Calculated properties

LaLiCl4 (space group I4_1/a, tetragonal), temperature: 300 by Boltzmann equation in r²SCAN+rVV10 => average lattice thermal conductivity at 300 K from the Boltzmann transport equation with r2SCAN 1.49 W m⁻¹ K⁻¹, κ_lat along the lowest-conductivity axis (T = 300 K, r2SCAN+rVV10) 1.37 W m⁻¹ K⁻¹, lattice thermal conductivity anisotropy κ_max/κ_min at 300 K (dispersion-corrected r2SCAN) 1.26, mean relative phonon linewidth at 300 K (dispersion-corrected r2SCAN) 3.9 %, ratio of coherence conductivity κ_c to total lattice thermal conductivity κ_L at 300 K (BTE with the r2SCAN functional) 15.00 %
A-site-ordered perovskite Fe4Cu3NdO12 by r²SCAN+U (remark: 4f levels left out) => calculated band-gap energy 1.0 eV
Re2BiO6(401) surface (space group C2/c, monoclinic) by r²SCAN => electron work function 4.9 eV
InCoSc2 (space group P4/mmm, tetragonal) by r²SCAN (remark: the magnetic order is undecided) => magnetization M 0.3 Bohr magnetons per atom